Calculated properties

r²SCAN+U run on lithium copper manganese oxide (Li4Cu3MnO8) (space group R-3m) finished: formation energy = -1.50 eV per atom
r2SCAN run on intermetallic Sr3MgCu3 (space group Cmcm) finished: states at the Fermi level = 0.46 per eV per atom
r2SCAN run on manganese iron copper nitride (MnFe2CuN) (space group P4/mmm) finished: electrons per atom (filled shells, Mn 3d) = 5.6, band centre from the Fermi level (filled shells, Mn 3d) = -2.84 eV, electrons per atom (filled shells, Fe 3d) = 6.6, band centre from the Fermi level (filled shells, Fe 3d) = -2.90 eV, electrons per atom (filled shells, Cu 3d) = 9.7, band centre from the Fermi level (filled shells, Cu 3d) = -3.08 eV
r²SCAN+U run on Fe2(HPO3)F2 (space group Pnma) finished: electrons per atom (filled shells, O 2p) = 5.1, band centre from the valence band top (filled shells, O 2p) = -4.76 eV, electrons per atom (filled shells, F 2p) = 5.7, band centre from the valence band top (filled shells, F 2p) = -5.54 eV
r2SCAN run on GdSiBO5 (space group P3_1) finished: mean Bader charge (Gd) = 2.29 e, mean Bader charge (Si) = 3.31 e, mean Bader charge (B) = 2.44 e, mean Bader charge (O) = -1.61 e
r2SCAN run on intermetallic Sr3Sc2In9 (space group Immm) finished: colour CIELAB (L*) = 79, colour CIELAB (a*) = 2, colour CIELAB (b*) = 0.00, colour CIELAB (C*) = 2
r²SCAN+rVV10 run on potassium gold antimonide (K3Au3Sb2) (space group R-3m) finished: distance to the next valence band = 0.00 eV
r²SCAN+rVV10 run on rubidium sodium bismuth iodide (RbNa2BiI6) (space group R3) finished: mean Bader charge (Rb) = 0.83 e, mean Bader charge (Na) = 0.87 e, mean Bader charge (Bi) = 1.23 e, mean Bader charge (I) = -0.63 e
r²SCAN+rVV10 run on Rb2NpPuBr8 (space group P-1) finished: sizes of spin moments (with spin-orbit coupling, Np) = 3.59 μB, sizes of spin moments (with spin-orbit coupling, Pu) = 4.62 μB
r²SCAN+U shifted to the HSE06 gap run on CaLaCrVO6 (space group Pc) finished: refractive index at 589 nm (nearly perpendicular to the ab plane) = 2.32, refractive index at 589 nm (along b) = 2.36, refractive index at 589 nm (at 6° from a) = 2.41
r2SCAN run on Ca3Au2Ga (space group P4/mmm) finished: mean Bader basin volume (Ca) = 14.1 Å³, mean Bader basin volume (Au) = 33.4 Å³, mean Bader basin volume (Ga) = 33.6 Å³
r²SCAN shifted to the HSE06 gap run on Cr2MnGeSe6 (space group R3) finished: refractive index at long wavelengths = 4.17, electronic permittivity = 17.3, refractive index at 589 nm = 4.04, birefringence at long wavelengths = 0.077, birefringence at 589 nm = 0.428, onset of direct absorption at 1 per μm = 0.93 eV
r2SCAN run on tantalum vanadium carbide (TaV2C) (space group Cmcm) finished: volume = 11.8 Å³ per atom
r2SCAN run on intermetallic TiFeRh6 (space group P4/mmm) finished: bulk modulus = 249 GPa
r2SCAN run on intermetallic TiV12Al3 (space group Pmmm) finished: states at the Fermi level = 0.95 per eV per atom
r2SCAN run on Zr2Mn3Ni4 (space group C2/m) finished: electrons per atom (filled shells, Zr 4d) = 3.2, band centre from the Fermi level (filled shells, Zr 4d) = -2.39 eV, electrons per atom (filled shells, Mn 3d) = 5.7, band centre from the Fermi level (filled shells, Mn 3d) = -3.12 eV, electrons per atom (filled shells, Ni 3d) = 8.8, band centre from the Fermi level (filled shells, Ni 3d) = -2.05 eV
r2SCAN run on Rh4Ir3Zn (space group C2/m) finished: shear modulus = 155 GPa, Young's modulus = 395 GPa, Poisson ratio = 0.27, density = 15.8 g/cm³, hydrostatic bulk modulus = 290 GPa, universal anisotropy index = 0.32
r2SCAN run on Ca3IrGe3 (space group Cmcm) finished: colour CIELAB (L*) = 75, colour CIELAB (a*) = -3, colour CIELAB (b*) = 4, colour CIELAB (C*) = 5
HSE06 run on AgNiS2O8 (space group P-1) finished: sizes of the largest moments within atomic spheres (Ni) = 1.74 μB, sizes of the largest moments within atomic spheres (Ag) = 0.42 μB, sizes of the largest moments within atomic spheres (O) = 0.11 μB
r2SCAN run on Ni2DyB2C (space group I4/mmm) finished: wavelength (dip in reflectance) = 510 nm, reflectance (dip in reflectance) = 48 %
r2SCAN run on Cm5Nb2O12 (space group C2/m) finished: volume = 14.6 Å³ per atom
r2SCAN run on intermetallic Rh12Ir3Cu (space group P4/mmm) finished: states at the Fermi level = 1.14 per eV per atom
r2SCAN run on intermetallic HfMnAl2 (space group Cmcm) finished: states at the Fermi level per eV per atom of its element (Hf 5d) = 0.36, states at the Fermi level per eV per atom of its element (Mn 3d) = 0.39, states at the Fermi level per eV per atom of its element (Al 3p) = 0.089
r2SCAN run on HfNiBC (space group P4/nmm) finished: mean Bader basin volume (Hf) = 11.3 Å³, mean Bader basin volume (Ni) = 10.8 Å³, mean Bader basin volume (B) = 6.3 Å³, mean Bader basin volume (C) = 13.1 Å³